DFT results

With rVV10, we obtain for trigonal GeBi4Te7 in #164 (-1.5% uniaxial strain along [1-100]) a strain energy of 1.174 meV atom⁻¹ and a uniaxial stress σ (positive in tension) of -0.724 GPa.

Calculations on laurite (RuS2) (at 3 GPa) with PBEsol yield an average electron effective mass of 0.33 m0.

Calculations on monoclinic HfMoZrTiO8 in #3 with HSE06 yield a highest spin magnetic moment among all atomic sites of 1.655 μB.

Calculations on the gallium nitride GaN (+3.6% biaxial strain in the (0001) plane) with PBE yield a softest optical mode frequency at q = 0 (negative if unstable) of 137.6 1/cm.

Calculations on tetragonal B2AsPO8 in #82 with PBEsol (remark: doubtful) yield a direction-averaged hole mass m_h (harmonic mean) of 2.286 m0.

With GFN1-xTB (tight binding), we obtain for SnGeSi6 in Cm (+0.8% biaxial strain in the (010) plane) (remark: doubtful: the gap is so narrow that the bands may be crossed or inverted) a calculated energy gap of 0.0 eV.

Calculations on orthorhombic GdMo2Co10 intermetallic in #71 with PBE+U yield a calculated band gap on the k-point mesh, which may exceed the true gap (0 if below 0.1 eV) of 0.00 eV.

Calculations on beta-Si3N4 (-1% biaxial strain in the (10-10) plane) with PBEsol yield a c lattice constant of 2.882 Å, a density ρ of 3.217 g/cm³, an average nearest-neighbour interatomic distance of 1.729 Å, a shortest N–neighbor distance in the first coordination shell of 1.728 Å, a distance from N to its farthest first-shell neighbor of 1.740 Å and an ε_⊥ (normal to the (10-10) plane) of 0.742 %. In experiments on unstrained Si3N4 (β, P63/m), a = 7.618, c = 2.915 Å and the density is 3.1 g/cm³ (ceramic, hot-pressed).